NbSeF (P63mc) by r²SCAN => volume 18 Å³/atom
AcBBeIr2 (Fdd2) by GGA-PBE => volume 17 Å³/atom
Cr2F6Rb (P4_122) by r2SCAN+U => volume 16 Å³/atom
GeP2Sr (I-4m2) by r²SCAN => volume 23 Å³/atom